Calculated properties

SCAN gives neutral V_Al (site 5 of 6) in Al6 Ir3 Rh1 (P3m1) (simulation box of 30 atoms) a density of states within about 0.4 eV of the Fermi energy of 0.467 states/eV per atom.
GGA-PBEsol gives Si substituting for Sb in RhGaSb (F-43m) (1 in 8) a density of states within about 0.4 eV of the Fermi energy of 0.413 states/eV per atom.
HSE gives a neutral Ni interstitial in Y8Ni (P-62m) (27-atom cell) a density of states within about 0.4 eV of the Fermi energy of 0.924 states/eV per atom.
rev-vdW-DF2 gives neutral V_Ir in Al1 Ir1 Mo5 Ru1 (Pmm2) (simulation box of 32 atoms) a density of states within about 0.4 eV of the Fermi energy of 0.754 states/eV per atom.
BEEF-vdW gives B1 Fe2 Si1 Y1 (I4mm) a density of states within about 0.4 eV of the Fermi energy of 0.737 states/eV per atom, a DOS spin polarization near EF of -29.56 % and a highest spin moment of any atom of 1.716 Bohr magnetons.
mTASK gives vanadium on the chromium site in Cr1 Rh3 (Pm-3m) (1 in every 8 substituted) a density of states within about 0.4 eV of the Fermi energy of 0.920 states/eV per atom, a DOS spin polarization near EF of 25.98 %, a net spin magnetic moment per cell of 15.95 Bohr magnetons and a highest spin moment of any atom of 3.465 Bohr magnetons.
GAM gives Be2 Hf1 (P6/mmm) a density of states within about 0.4 eV of the Fermi energy of 0.534 states/eV per atom.
SOGGA11 predicts that Bi1 In3 Sn1 (C2/m) (remark: doubtful) has a density of states within about 0.4 eV of the Fermi energy of 0.462 states/eV per atom.
MS-PBEl gives Hg_Al (8-fold site) in Al3 Pd1 Rh2 (P4/mmm) (16.7% Hg-doped) a density of states within about 0.4 eV of the Fermi energy of 0.305 states/eV per atom.
OFR2 gives neutral V_Se (site 2 of 3) in ordered HfSe1.5Te0.5 (C2/m) (simulation box of 24 atoms) a density of states within about 0.4 eV of the Fermi energy of 0.332 states/eV per atom.
r2SCAN-L predicts that a neutral V-on-Mn antisite in V5MnSi2 (P-4m2) (32-atom cell) has a density of states within about 0.4 eV of the Fermi energy of 1.001 states/eV per atom.
WC gives Nb_Rh in Pd1 Rh1 Se3 (R-3) (1 in every 6 substituted) a density of states within about 0.4 eV of the Fermi energy of 0.574 states/eV per atom.